DFT results

| Crystal | Symmetry | Case | Functional | Remark | Result |
|---|---|---|---|---|---|
| orthorhombic BeCaO5Sm2 | Pmc21, no. 26 | - | HSE06 | 4f moments left out | magnetization M 0.00 μB per atom |
| Ca3Al2N4 | C2/c | - | derived from the RPA on formation and cohesion (on PBEsol's orbitals) | - | formation energy per nitrogen atom in the random phase approximation -2.76 eV |
| hexagonal LuPo2Tl | P63/mmc, no. 194 | - | HSE06 | - | computed minimum direct band gap 1.50 eV |
| monoclinic HMnO4Sr2 | P21, no. 4 | - | r2SCAN+rVV10 | - | cell volume per atom 12.2 Å^3/atom |
| tetragonal Ir2Li5P | P4/mmm, no. 123 | spin-unpolarized | r2SCAN | - | cell volume per atom 13.3 Å^3/atom |
| W2RhIr2B5 | Imm2 | - | r2SCAN | - | cell volume per atom 10.6 Å^3/atom |
| tetragonal CsHoS2 | I4/mcm, no. 140 | - | r2SCAN+rVV10 | 4f moments left out | magnetization M 0.00 μB per atom |
| monoclinic CrLaO6Sb | P2/c, no. 13 | - | r2SCAN+U | the magnetic order is undecided | magnetization M 0.22 μB per atom |